Calculations on aqueous Si-N bond scission in Si(NH2)2(OH)-NHSiH3 (a cluster representing silicon nitride) by HF in the presence of H3O⁺ (microsolvated by 3 additional H2O, c(preassociated etchant) = 1 mol/L, associative path) with DLPNO-CCSD(T)/CBS//B3LYP-D4 plus ωB97M-V/SMD solvation (remark: this method missed its lab check; in ωB97M-V/SMD it lies below a neighboring minimum, so is no barrier from that side) yield a G_rel of the 2nd TS (2 H transfers, T = 25 °C, zero at isolated reactants) of -58.0 kJ/mol.
With ωB97M-V/C-PCM//B3LYP-D4, we obtain for the aqueous cleavage of the Ge-Si bond of GeH(SiH3)F-SiH3 (a cluster model of SiGe) by HF2⁻ (3 further explicit waters, etchant at 1 mol/L, associative path) (remark: this method missed its lab check; no saddle was found, so a constrained structure stands in for it) a ΔG_TS2 relative to the free reactants (Ge-Si breaking, T = 25 °C) of 144.4 kJ/mol.
Calculations on Si–Ge bond oxidation by peracetic acid in water (SiH2(OH)–GeH3 cluster model of SiGe) (microsolvated by 3 additional H2O, c(etchant) = 1 mol/L, oxidation in multiple steps) with ωB97M-V/C-PCM//B3LYP-D4 (remark: this method missed its lab check; in ωB97M-V/SMD it lies below a neighboring minimum, so is no barrier from that side) yield a G_rel of the 2nd TS (2 H transfers, T = 25 °C, zero at isolated reactants) of 73.4 kJ/mol.
With ωB97M-V/SMD//B3LYP-D4, we obtain for neutral aqueous hydrolysis of Si(OH)3–OSiF3 (a cluster mimicking SiO2) at the Si–O bond (in neat water with 3 additional explicit waters, associative route) (remark: this method missed its lab check; in ωB97M-V/SMD it lies below a neighboring minimum, so is no barrier from that side) a ΔG of TS2 vs. separated reactants (H transfer, 25 °C) of 46.5 kJ/mol.
With ωB97M-V/SMD//B3LYP-D4, we obtain for the reaction in water in which the HO2⁻ anion oxidizes the Ge–H bond of the Ge cluster model Ge(GeH3)F2-H (microsolvated by 3 additional H2O, c(etchant) = 1 mol/L, oxidation in multiple steps) (remark: this method missed its lab check; probably too high, as this functional overestimates saddles with a long O-O bond) a Gibbs free energy of TS2 (H–O formation, Ge–H and O–O cleavage, H transfer) relative to the separated reactants at 25 °C of 85.8 kJ/mol.
With ωB97M-V/C-PCM//B3LYP-D4, we obtain for the H3PO4-assisted SiF3-NH2 + H2O reaction (aqueous Si–N cleavage, silicon nitride cluster model) (associative attack at 1 molar etchant, with 3 more water molecules included explicitly) (remark: this method missed its lab check; in ωB97M-V/SMD it lies below a neighboring minimum, so is no barrier from that side) a G_rel of the 2nd TS (2 H transfers, T = 25 °C, zero at isolated reactants) of 31.2 kJ/mol.
Calculations on OH⁻ attack on GeH(SiH3)F–H (molecular model of SiGe) in water with rupture of the Ge–H bond (associative attack at 1 molar etchant, with 3 more water molecules included explicitly) with LC-ωPBE-D3(BJ)/SMD//B3LYP-D4 (remark: this method missed its lab check; no saddle was found, so a constrained structure stands in for it; in ωB97M-V/SMD it lies below a neighboring minimum, so is no barrier from that side) yield a ΔG_TS2 relative to the free reactants (Ge-H breaking, T = 25 °C) of 90.7 kJ/mol.
With r2SCAN-D4/SMD//B3LYP-D4, we obtain for the aqueous cleavage of the Si-N bond of Si(NHSiH3)(OH)2-NHSiH3 (a cluster model of silicon nitride) by acid hydrolysis with H3O⁺ (3 further explicit waters, etchant at 1 mol/L, associative path) (remark: this method missed its lab check; in ωB97M-V/SMD it lies below a neighboring minimum, so is no barrier from that side) a ΔG of TS2 vs. separated reactants (H transfer, 25 °C) of 27.1 kJ/mol and a ΔG(TS3, H transfer) vs. separated reactants at 25 °C of 33.5 kJ/mol.